- single Fe atom on freestanding monolayer h-BN with one B vacancy: HSE06+rVV10 on r2SCAN+rVV10 geometries (remark: not checked against measurements; leaving the opening costs more) barrier to pass through the sheet from where it lands 0.96 eV